HSE06 hybrid DFT run on calcium vanadium oxide (Ca₂VO₄) (Fd3̄m) finished: birefringence at 193 nm on HSE06's bands = 0.345, refractive index at 193 nm on HSE06's bands = 2.26
HSE06 hybrid DFT run on Ca3SnSe4 (P4/mmm) finished: birefringence at 193 nm on HSE06's bands = 0.519, refractive index at 193 nm on HSE06's bands = 1.93
HSE06 hybrid DFT run on cesium copper oxide (CsCuO) (Cmcm) finished: birefringence at 193 nm on HSE06's bands = 0.310, refractive index at 193 nm on HSE06's bands = 1.58
HSE06 hybrid DFT run on cesium chromium oxide (Cs₂CrO₄) (Pnma) finished: birefringence at 193 nm on HSE06's bands = 0.098, refractive index at 193 nm on HSE06's bands = 2.00